Calculated properties

We ran a collision-limit estimate on ωB97M-V//PBE0-D3(BJ) on the gas-phase reaction BCl3(NH2Me) → BCl3 + MeNH2 (remark: not checked against measurements) and found that its upper limit of log10 k∞ (k∞ in s⁻¹) at 200 °C is 4.5, its upper limit of log10 k∞ (k∞ in s⁻¹) at 300 °C is 6.9 and its upper limit of log10 k∞ (k∞ in s⁻¹) at 400 °C is 8.6. We ran PBEsol ΔSCF on r²SCAN+rVV10 geometries on a surface O atom (bonded to 3 Mo, and to Ta of the adsorbate; 0.3 Å above the adsorbate-free surface's top heavy atom) beside intact adsorbed TaCl5 on Mo(110) surface with a 1/2 ML (2×1) oxygen overlayer in threefold sites (at a coverage of 0.89/nm²) (remark: its lab check passed, but had no case like this; at best metastable, as a reacted form is lower) and found that its E_B(O 1s) (E_F = 0, calibrated to one experimental line) is 531.53 eV. We ran r²SCAN+rVV10//rev-vdW-DF2 on the reaction SiH3CH2CHCH2* → SiH2CH2CHCH2* + H* on Si-terminated IrSi(011) (axes b < a < c) (remark: not checked against measurements; a pose with a barely broken bond is lower) and found that its ΔE of reaction with adsorbates at infinite separation is -1.97 eV. When S at the Rh(111)/TaN(0001) coincidence interface with Ta-terminated WC-type TaN (most compressed Rh site, solute density 1/1.00 nm⁻², coincidence cell 16:13, twist 13.9°, ε(TaN) = 1.5%, 1.5%) is calculated with DFT (r2SCAN) (remark: not checked against measurements; an idealized interface, with no sites tried inside the TaN), the ΔE_seg (bulk Rh substitutional reference, negative = exothermic segregation) is -0.36 eV. We ran HSE06 (partly with r²SCAN force constants) + T-matrix and Boltzmann transport on a vacancy on P's site in zinc-blende GaP (space group F-43m) (charge +1, no free-carrier scattering) (remark: the same calculation in r2SCAN missed its lab check on dopants that give free carriers; the defect's scattering is probably a little low; rough, as it's largely extrapolated to long waves; a lower structure may have been missed; this charge state may not be the stable one; rough, as an atom is too loosely held to be harmonic) and found that its lattice thermal conductivity (LTC) with 1 × 10^21 defects/cm^3 at T = 300 K is 8.38 W/mK. When the reaction Ru(dmbd)(CO)3* + O* → Ru(CH3C(CH)C(CH2)CH3)(CO)3* + OH* on Ru(0001) precovered with 7.5 O per nm² (1.59 nm² cell, dmbd: 2,3-dimethylbutadiene) is calculated with harmonic transition-state theory on optB88-vdW//rev-vdW-DF2 (remark: the same calculation in rev-vdW-DF2 missed its lab check on clean surfaces' barriers; an adsorbed state may be short-lived; may be too fast, as any rise to the separated fragments isn't counted), the log10 k_fwd (s⁻¹ per site, unit coverages) at 200 °C is 0.1, the log10 k_fwd (s⁻¹ per site, unit coverages) at 300 °C is 2.5 and the log10 k_fwd (s⁻¹ per site, unit coverages) at 400 °C is 4.2. We ran rev-vdW-DF2//r²SCAN+rVV10 on GaN(0001) with three Cl for every four top Ga atoms and adsorbed HF (adsorbed without dissociation, 0.95/nm²) (remark: not checked against measurements; distant slab atoms move, so it may depend on the cell's size; the slab has an unscreened polarization field) and found that its ΔE_ads (negative means binding) is -0.28 eV. When anatase TiO2 with 1 Ga for Ti and 1 interstitial Li in 16 formula units (lowest arrangement found, stress-free, space group C2, the ideal anatase cell's axes a ≤ b) is calculated with PBEsol on r²SCAN+rVV10 geometries (remark: not checked against measurements), the average oxygen Born charge along a is -3.17 e, the mean oxygen dynamical effective charge along the b axis is -3.17 e, the avg. O Born effective charge (BEC, cc component) is -2.78 e, the average lithium Born charge along a is 0.97 e, the mean lithium dynamical effective charge along the b axis is 0.97 e and the avg. Li Born effective charge (BEC, cc component) is 1.05 e. We ran binary-encounter-Bethe (BEB) theory on Hartree-Fock orbitals with an ωB97M-V threshold on gaseous SiMe3(OCH2CF3) (name: trimethyl(2,2,2-trifluoroethoxy)silane) (remark: not checked against measurements) and found that its electron-impact total ionization cross section (TICS) at 100 eV is 18.5 Å², its electron-impact total ionization cross section (TICS) at 200 eV is 15.6 Å², its electron-impact total ionization cross section (TICS) at 500 eV is 9.58 Å² and its electron-impact total ionization cross section (TICS) at 1000 eV is 5.93 Å². When an O atom (bonded to 3 In at 2.07 to 2.16 Å) in amorphous indium gallium zinc oxide with an atomic ratio of In:Ga:Zn = 2:1:2 (quenched, defect-free, sample ID 2) is calculated with LAK on r²SCAN geometries (remark: such values missed their lab check; a learned potential made the glass), the ¹⁷O quadrupolar coupling constant C_Q is 4.38 MHz. We ran hybrid DFT (HSE06) on interstitial Li in monoclinic HfO2 (space group P21/c) (with the pure elements as reservoirs) (remark: a lower state may be missing; not checked against measurements) and found that its formation energy with the Fermi level at midgap is -0.91 eV, its thermodynamically stable charge state at E_F = E_VBM + E_g/2 is 1 e, its E_form at the VBM (q = +1) is -3.75 eV and its E_form at the VBM (q = 0) is 1.68 eV. We ran rev-vdW-DF2 on HI on Si-terminated NiSi₂(111) (remark: this method missed its lab check on binding energies; some starts fell apart, so it may be short-lived) and found that its harmonic-oscillator adsorption free energy at 10 Pa, 200 °C is 0.76 eV, its harmonic-oscillator adsorption free energy at 10 Pa, 300 °C is 0.97 eV and its harmonic-oscillator adsorption free energy at 10 Pa, 400 °C is 1.18 eV. When a substitutional nitrogen impurity (N_O) in low-density (4.75 g cm⁻³) amorphous InGaZnO₄ (mean over sites, Fermi level at the conduction band minimum, against ½N₂ and ½O₂) is calculated with DD-PBE0 (remark: a learned potential made the glass; not checked against measurements, and a related check on crystals missed), the defect formation energy, q = +1 is 6.56 eV and the defect formation energy, q = -1 is 3.36 eV. We ran HSE06-D3(BJ)//r²SCAN+rVV10 on the reaction La* + 3 F* + 2 NMe3(g) → La vacancy + LaF3(NMe3)2(g) at a top La atom (originally bonded to 9 F) on (0001)-oriented LaF₃ surface (surface area of 1.33 nm² per cell) (remark: not checked against measurements) and found that its overall reaction energy per atom removed is 3.85 eV. When Zn_Ge in rutile germanium oxide is calculated with DD-RSH-CAM (remark: a further charge may be stable), the max. stable charge state q is 0.00 e and the minimum stable charge q_min is -2 e. We ran PBEsol on rescaled r²SCAN geometries on an unsupported (100) film with a thickness of 0.52 nm, made of tantalum monoarsenide (TaAs) (space group I4₁md, #109) (3 ML thick) (remark: not checked against measurements) and found that its per-atom excess energy E_exc vs. bulk (0 K) is 1.079 eV/atom and its excess energy normalized by the nominal surface area at 0 K is 2.60 J/m^2.